Compound & System & Theory & Remark & Result \\
\hline
an O vacancy with added 2 H near the interface of amorphous Al2O3 on amorphous InGa3Zn2O8 & 0.3 Å into the amorphous InGa3Zn2O8 from interface 1 & r²SCAN & one site in one model; a metastable level in HSE06; the glass itself may hold the carrier; the same calculation in HSE06 missed its lab check & transition level above valence band of amorphous InGa3Zn2O8 (+1/0) 0.69 eV \\
V_Ga–H complex near the a-HfO$_2$/a-InGa$_3$Zn$_2$O$_8$ interface & at a depth of 3.0 Å in amorphous InGa$_3$Zn$_2$O$_8$ from interface 1 & HSE & one site in one model; the glass itself may hold the carrier; the passivant doesn't stay bonded at the defect; the defect moves or rebonds away from this site; includes a wider rearrangement of the stack; its depth differs with its charge; this method missed its lab check & transition level above valence band of amorphous InGa3Zn2O8 (+3/+1) 0.99 eV \\